First-principles data

With r2SCAN, we obtain for Cu2GaS3 (space group No. 44) a G of 32.1 GPa, a Young's modulus (Y) of 85.6 GPa, a ν of 0.33, a ρ_calc of 4.46 g/cm³, an incompressibility K of 85.8 GPa and a universal anisotropy index A^U of 1.0.